crystal; space group; method; computed energy gap [eV]
KMnSn₂Cl₈; No. 2; r2SCAN+U+rVV10; 0.76